First-principles data

According to r2SCAN+rVV10, polar Pca2₁ HfO2 with cation-site fractions of 3.12% Sr and 6.25% Ta (zero stress, single Hf29Ta2SrO64 SQS, single domain, axis 1 ∥ long axis, axis 3 ∥ P (fluorite reference)) has a clamped-ion term e33^(0) of 0.62 C/m², an internal-strain term of e33 of -2.03 C/m² and a C33 at fixed internal atomic coordinates of 450 GPa.

At the r2SCAN+rVV10 level, Zr-substituted wurtzite ZnO (cation-site fraction 4.17%) with compensating cation vacancies (cation-site fraction 4.17%) (zero stress, single Zn44Zr2O48 SQS, monodomain state) shows a clamped-ion term e33^(0) of -0.60 C/m², an internal-strain term of e33 of 1.87 C/m² and a C33 at fixed internal atomic coordinates of 305 GPa.